Calculated properties

| Crystal | Symmetry | Case | Method | Remark | Result |
|---|---|---|---|---|---|
| potassium silver vanadium sulfide KAg<sub>2</sub>VS<sub>4</sub> | P2 | - | r²SCAN+rVV10 | - | cell volume per atom 26.0 Å³ per atom |
| Cu1 F1 Fe1 O2 | Pnma | - | r²SCAN | - | density 5.30 g cm⁻³; energy relative to competing phases 106 meV/atom; cohesive energy (E<sub>coh</sub>) 4.48 eV atom⁻¹ |
| T′-neodymium copper oxide | - | - | r²SCAN | 4f moments left out | magnetization M 0.00 Bohr magnetons per atom |
| scandium magnesium boride ScMgB | P6<sub>3</sub>/mmc | without spin polarization | r²SCAN | - | bulk modulus K 76 GPa |
| manganese chromium fluoride MnCrF<sub>6</sub> | P2<sub>1</sub>/c | - | r²SCAN+U | - | enthalpy of formation -2.91 eV atom⁻¹ |
| Cu1 F4 Fe2 O2 | P4<sub>2</sub>/mnm | - | r²SCAN | - | theoretical lowest direct bandgap 1.31 eV |
| orthorhombic gadolinium orthochromite | - | - | r²SCAN+U | - | maximum magnetic moment on an individual atom 6.85 μ_B; magnetisation μ<sub>0M</sub> 0.00 T; energy by which FM order is favored over the best competing order -25 meV per magnetic atom |
| H1 Lu1 O1 S1 | C2/m | - | r²SCAN+rVV10 | - | magnetization M 0.00 Bohr magnetons per atom |
| Br2 Cd1 O2 Pb2 | C2/m | - | DD-r²SCANH with spin-orbit coupling | - | theoretical E<sub>g</sub> 3.60 eV |
| RbRaBr3 | Pnma | - | HSE06 | - | theoretical E<sub>g</sub> 5.27 eV |
| YPtSn | Pnma | - | r²SCAN | - | magnetization M 0.00 Bohr magnetons per atom |
| scandium cobalt boride ScCo<sub>3</sub>B<sub>2</sub> | P6/mmm | - | GGA-PBE | - | enthalpy of formation -0.55 eV atom⁻¹ |